Simulation summary

With LAK on r²SCAN geometries, we obtain for a Ga atom (bonded to 5 O; 3.90 Å from the defect) at an O vacancy (charge 0; the missing O was bonded to 2 Ga and 1 Zn; nearest metals Ga at 1.4 Å, Ga at 1.5 Å, Zn at 2.8 Å, In at 2.9 Å and In at 3.4 Å) in amorphous InGaZnO4 (remark: such values missed their lab check; a learned potential made the glass; includes a lasting rearrangement of the glass) a quadrupole coupling C_Q of ⁷¹Ga of -16.0 MHz.